Computed values

Crystal	Symmetry	Case	Theory	Remark	Result
cotunnite-type PbBr2	Pnma	(001) surface, ending in Br over Pb	r2SCAN+rVV10	-	surface LUMO depth below the bulk conduction band minimum 0.26 eV; mean of the two principal surface stresses (tension positive) 0.2 N/m
Co₂Al₅	P6₃/mmc	(101̄1) facet, Al-terminated, with Al and 2 Co beneath and, on the other side, Al-terminated, with 2 Co beneath	r2SCAN	-	mean surface energy γ 1.93 J m⁻²; average isotropic surface stress (positive = tensile) 1.8 N/m
delta′-SrSiO3	P21/c	F on O's site, site 4e at 0.4 0.63 0.55, in the growth that favours it most	r2SCAN with HSE06 band edges	-	defect formation energy of the +1 charge state for EF at the valence band edge -3.11 eV; defect formation energy of the -1 charge state for EF at the valence band edge 7.14 eV
YIrSi2	Immm	(001) surface, ending in half a plane of Y over 2 Si	r2SCAN	-	work function 2.67 eV
SrCu₂GeSe₄	Ama2	Cu_Ge center	HSE06	-	ε(0/1-) − Ev 0.27 eV; Ec − ε(0/1-) 1.43 eV; ε(1-/2-) − Ev 0.77 eV; Ec − ε(1-/2-) 0.93 eV; ε(2-/3-) − Ev 1.56 eV; Ec − ε(2-/3-) 0.14 eV
β-NaFeO2-type magnesium silicon nitride	-	Mg_Si center, under the most favorable growth conditions for the defect	r2SCAN with HSE06 band edges	-	ΔHf (EF = E_VBM + Eg/2) 1.92 eV
calcium magnesium tungstate	P2₁/c	Ca_Mg center	r2SCAN with HSE06 band edges	further charges may be stable	ε(1+/0) − Ev 1.08 eV; Ec − ε(1+/0) 3.77 eV
TlTaOBr₂Cl₂	C2	-	HSE06	-	calculated band gap of the monolayer 2.72 eV
2H-molybdenum diselenide	-	Hᵢ center	r2SCAN+rVV10 with HSE06 band edges	The perfect crystal gains by a distortion that a defect or a carrier set off in another calculation, so it is probably unstable at 0 K, and these numbers are for the undistorted form	number of unpaired electrons in the +1 charge state 0.00; number of unpaired electrons in the 0 charge state 1
zirconium(IV) sulfide	R3̄m	-	r2SCAN+rVV10	-	calculated band gap of the monolayer 1.52 eV; calculated monolayer direct band gap 2.02 eV
alpha-calcium borohydride	Fddd	(111) facet, terminated by half a plane of H, with H beneath, from the bulk band edges	HSE06	-	ionization potential (IP) 8.38 eV
Ta9VO25	I-4	self-trapped electron	r2SCAN	-	energy gain upon self-trapping 0.65 eV; level depth from the CBM (E_CBM − E) 1.58 eV; structural distortion energy ΔE_dist 0.93 eV; hopping barrier 0.25 eV